{"compound": "SrMnF6", "space_group": "P312, #149", "system": "at the lattice parameters of CaMnF6", "method": "DD-RSH-CAM", "net magnetic moment [μB/atom]": 0.38}
{"compound": "SnNi2AuIn2", "space_group": "Cmmm, #65", "method": "OFR2", "remark": "doubtful: it includes the strain energy of another functional's geometry", "formation energy [eV/atom]": -0.18}
{"compound": "NbCo6Ti5", "space_group": "Cmmm, #65", "system": "at 2 GPa", "method": "DFT (r2SCAN)", "spin polarisation near the Fermi level [%]": 66.81, "largest spin moment on one atom [μB]": 1.435}
{"compound": "Cu2CdSnS2Se2", "space_group": "P1, #1", "system": "P1-type order, 50% pairs of dissimilar atoms", "method": "hybrid DFT (HSE06)", "calculated band gap [eV]": 0.66}
{"compound": "MnFe3Pb4", "space_group": "R3", "method": "PET-OMat-S (machine-learned potential)", "lowest optical phonon at the zone centre (negative if imaginary) [cm⁻¹]": 16.36}
{"compound": "ordered W1.5Mo0.5CuRu5", "space_group": "P4/mmm, #123", "method": "PET-OMat-S (machine-learned potential)", "shear modulus (Hill average) [GPa]": 126.4, "Young's modulus (Hill average) [GPa]": 328.1, "elastic constant C11 [GPa]": 470.0, "elastic constant C12 [GPa]": 106.5, "elastic constant C13 [GPa]": 228.0, "elastic constant C33 [GPa]": 373.4}
{"compound": "Ru4FeAl3", "space_group": "P4/mmm, #123", "method": "MS-PBEl", "density of states within about 0.4 eV of the Fermi level [states/eV per atom]": 0.565, "largest spin moment on one atom [μB]": 2.335}
{"compound": "V3W2", "space_group": "R-3m, #166", "method": "SevenNet-l3i5 (machine-learned potential)", "lowest optical phonon at the zone centre (negative if imaginary) [cm⁻¹]": 105.7}
{"compound": "MoReSe4", "system": "two-dimensional crystal", "method": "rev-vdW-DF2", "density of states within about 0.2 eV of the Fermi level [states/eV per atom]": 0.444}
{"compound": "LaAg3O4", "space_group": "Pm-3n, #223", "method": "vdW-DF", "formation energy [eV/atom]": -1.28}
{"compound": "Cr2Co3Cu", "space_group": "P4/mmm, #123", "method": "DFT (r2SCAN)", "density of states within about 0.2 eV of the Fermi level [states/eV per atom]": 0.754, "spin polarisation near the Fermi level [%]": 8.53, "largest spin moment on one atom [μB]": 1.591}
{"compound": "ZrGeO4", "space_group": "I41/a", "system": "-1% biaxial strain in the (001) plane", "method": "GLLB-SC", "mean electron effective mass [m_e]": 0.89}
{"compound": "MoRh3Al2", "space_group": "P4/mmm, #123", "system": "-0.75% [001] uniaxial strain", "method": "DFT (r2SCAN)", "mean transverse strain [%]": 0.225}
{"compound": "Sr5Cu", "space_group": "P4/mmm, #123", "method": "SevenNet-0 (machine-learned potential)", "formation energy [eV/atom]": 0.02}
{"compound": "Li4FeP2", "space_group": "Immm, #71", "method": "DFT-PBEsol", "net magnetic moment [μB/atom]": 0.39}
{"compound": "BeCu2GeO4", "space_group": "I-4, #82", "method": "hybrid DFT (HSE06)", "formation energy [eV/atom]": -1.44}